According to r2SCAN, CePtSi2 in P4/nmm has a ΔH_f of -0.68 eV/atom. At the r2SCAN+U+rVV10 level, AgBr3Co in R3c shows a ΔH_f of -0.52 eV/atom.